diamond cubic Si (Fd-3m), In on Si's site next to interstitial C, net spin 1 μB at charge 0 and 0 μB at charge -1 / HISS (remark: such values missed their lab check) / vertical photoluminescence energy for electron capture at charge 0: 0.42 eV / vertical optical ionization energy, electron to the conduction band, initial charge state -1: 0.67 eV / vertical emission energy for recombination of a valence band hole with the defect in charge state -1: 0.75 eV / vertical photoionization energy for hole emission from charge state 0: 1.01 eV
wurtzite GaN (P63mc), Ca on Ga's site next to Cd on Ga's site, net spin 1 μB at charge -1 and 0 μB at charge -2, in a metastable form at charge -2 / DD-r2SCAN (remark: the pair isn't bound at some charges; such values missed their lab check) / vertical photoluminescence energy for electron capture at charge -1: 1.46 eV / vertical optical ionization energy, electron to the conduction band, initial charge state -2: 2.60 eV / vertical emission energy for recombination of a valence band hole with the defect in charge state -2: 1.09 eV / vertical photoionization energy for hole emission from charge state -1: 2.23 eV
monoclinic ZrO2, As replacing O, on the O site with 4 Zr neighbours at a mean 2.21 Å, net spin 0 μB at charge +5 and 1 μB at charge +4, in a metastable form at charge +5 / DD-r2SCAN (remark: it has rearranged away from the named sites; one charge is never the lowest (negative U); an unsure charge correction; such values missed their lab check) / vertical photoluminescence energy for electron capture at charge +5: 1.12 eV / vertical optical ionization energy, electron to the conduction band, initial charge state +4: 5.63 eV
corundum (Al2O3), W interstitial defect, net spin 0 μB at charge +4 and 1 μB at charge +3 / HISS (remark: the same atoms are lower as another defect; a lower electronic state was found; one charge is never the lowest (negative U); the spin is unsure; it has rearranged away from the named sites; such values missed their lab check) / vertical photoluminescence energy for electron capture at charge +4: 4.60 eV / vertical optical ionization energy, electron to the conduction band, initial charge state +3: 7.11 eV / vertical emission energy for recombination of a valence band hole with the defect in charge state +3: 2.33 eV / vertical photoionization energy for hole emission from charge state +4: 4.85 eV
anatase TiO2 (I4_1/amd, #141), Y replacing Ti, net spin 2 μB at charge +1 and 1 μB at charge 0 / HISS (remark: the same atoms are lower as another defect; such values missed their lab check) / vertical photoluminescence energy for electron capture at charge +1: 1.27 eV
monoclinic HfO2 (P21/c), interstitial W, net spin 1 μB at charge -1 and 0 μB at charge -2 / HSE06 hybrid DFT (remark: the host also self-traps holes; such energies were too low in their lab check) / vertical emission energy for recombination of a valence band hole with the defect in charge state -2: 4.31 eV
ordered Hf0.5Zr0.5O2 (Pc, #7), pair made of Ta replacing Hf and a H interstitial defect, net spin 0 μB at charge +2 and 1 μB at charge +1 / HSE06 hybrid DFT (remark: one charge is never the lowest (negative U); the pair isn't bound at some charges; the host also self-traps holes; such energies were too low in their lab check) / vertical emission energy for recombination of a valence band hole with the defect in charge state +1: 3.52 eV / vertical photoionization energy for hole emission from charge state +2: 5.32 eV